Simulation summary

r2SCAN+rVV10 gives FeSc7Br12 (space group R-3) a magnetization M of 0.0 μB/atom.

r2SCAN+rVV10 gives rhombohedral AsBr6RbTl2 (space group R-3) a me* (DOS) of 2.7 m₀, a conduction-band effective DOS at 300 K of 1.1e+20 cm^-3, a ΔE to next CB of 0.08 eV, an effective hole mass of 3.7 m₀, a DOS effective mass m*_DOS (holes) of 5.0 m₀ and an effective density of states in the valence band at 300 K of 2.8e+20 cm^-3.

r2SCAN gives tetragonal Bi2InPd5 (space group I4/mmm) a R at λ = 450 nm of 59 %, a R at λ = 550 nm of 59 %, a R at λ = 633 nm of 62 % and a R at λ = 650 nm of 62 %.

r2SCAN gives Hf4GeC2 (space group Cmcm) a small-sphere absorption in water over the 400–700 nm range of 13 μm²/μm³ and a small-sphere absorption in water over the 700–1350 nm range of 6.7 μm²/μm³.

r2SCAN predicts that Y6MgSn2S14 (space group P3) has an energy separation between the two highest valence bands of 0.00 eV.

r2SCAN+rVV10 shifted to the HSE06 gap predicts that triclinic Cl6K2RuTl (space group P-1) has a n (λ = 589 nm, E at 32° to b) of 1.98, a refractive index at 589 nm at 45° to the c axis of 2.07 and a principal refractive index at 589 nm (44° from a) of 2.07.

r2SCAN+rVV10 predicts that monoclinic C14H16N2 (space group P2_1/c) has a m*h (15° off [101]) of 5.0 m₀, a hole effective mass along b of 19 m₀ and a m*h (25° off [10−1]) of 48 m₀.

r2SCAN predicts that rhombohedral AgCSc3 (space group R-3c) has an interband ε2 at 3 eV of 11 and an interband ε2 at 5 eV of 7.8.

r2SCAN+SOC predicts that monoclinic Ac2BrNS (space group C2/m) has a spin splitting of the valence band of 0.00 meV, a coefficient α of the SOC-induced valence-band spin splitting of 0.00 eV Å, a spin splitting of the conduction band of 0.00 meV and a spin-splitting coefficient αCB of 0.00 eV Å.

r2SCAN+rVV10 gives Rb2AgCuCl6 (space group I4/mmm) a volume of 24 A^3/atom.

r2SCAN predicts that La2Sc2Ge2C (space group I4/mmm) has a modulus of rigidity (G) of 52.8 GPa, a Young's modulus of elasticity of 128 GPa, a Poisson coefficient of 0.21, a ρ of 5.39 g/cm3, a bulk modulus under hydrostatic loading of 72.9 GPa and a universal anisotropy index A^U of 0.67.

r2SCAN+rVV10 gives monoclinic CuFeMnTe3 (space group P2_1/m) a Te 5s orbital occupancy per atom of 1.9, a band center ε_5s − EF of occupied Te states of -11.35 eV, a Te 5p orbital occupancy per atom of 4.5 and a band center ε_5p − EF of occupied Te states of -2.94 eV.

r2SCAN+rVV10 gives trigonal Br6HoMgRb (space group P-31c) a shortest Mg–Br distance of 2.68 Å, a shortest Ho–Br distance of 2.77 Å and a shortest Rb–Br distance of 3.37 Å.

r2SCAN+rVV10 predicts that SrMgSb2 (space group I4/mmm) has a N_4d(EF) of Sr in states/(eV·Sr atom) of 0.26, a N_5s(EF) of Sb in states/(eV·Sb atom) of 0.008 and a N_5p(EF) of Sb in states/(eV·Sb atom) of 0.23.

r2SCAN+rVV10 gives triclinic C9H14Br2O2 (space group P-1) an energy separation between the two highest valence bands of 0.00 eV.

r2SCAN gives monoclinic CoFe5Ge6 (space group P2/m) an elastic stiffness C11 of 228 GPa, an elastic stiffness C12 of 58.8 GPa, an elastic stiffness C13 of 88.1 GPa, an elastic stiffness C22 of 248 GPa, an elastic stiffness C23 of 56.8 GPa and an elastic stiffness C33 of 234 GPa.

r2SCAN+rVV10 gives triclinic C24H35I2NO5 (space group P1) a zz component of the N electric-field-gradient tensor in its principal axis system of 0.66 ×10²¹ V/m², a (Vxx − Vyy)/Vzz at the N site of 0.17, an abs(CQ) for N of 0.328 MHz and a highest pure quadrupole resonance frequency of nitrogen of 0.260 MHz.

r2SCAN predicts that cubic Al8La7O24Y (space group Pm-3m) has a ΔEf of -3.6 eV atom⁻¹.

r2SCAN gives orthorhombic Cr2GaMn (space group Imm2) a Ga 4p orbital occupancy per atom of 2.7 and a band center ε_4p − EF of occupied Ga states of -3.64 eV.

r2SCAN predicts that orthorhombic C2TiV2 (space group Immm) has a resistivity–mean free path product along the worst axis of 34.7 ×10⁻¹⁶ Ω m².

r2SCAN gives monoclinic As3Cu2La2O (space group P2_1/m) a La 5d orbital occupancy per atom of 1.7, a band center ε_5d − EF of occupied La states of -3.07 eV, a La 4f orbital occupancy per atom of 0.2, a band center ε_4f − EF of occupied La states of -2.28 eV, a Cu 3d orbital occupancy per atom of 9.7 and a band center ε_3d − EF of occupied Cu states of -2.92 eV.

r2SCAN gives tetragonal Mn3Ni12Sb (space group P4/mmm) a shortest Mn–Ni distance of 2.49 Å, a shortest Ni–Ni bond length of 2.49 Å and a shortest Ni–Sb distance of 2.55 Å.

r2SCAN+rVV10 gives C6H11NO3 (space group P21) a shortest H–O distance of 0.99 Å, a shortest H–N distance of 1.06 Å, a shortest C–H distance of 1.09 Å and a shortest C–O distance of 1.25 Å.

r2SCAN gives rhombohedral Ce3Na4PmS8 (space group R-3m) a total magnetization excluding the 4f moments of promethium of 3 μB per formula unit and a magnetization excluding the Pm 4f moments of 0.088 T.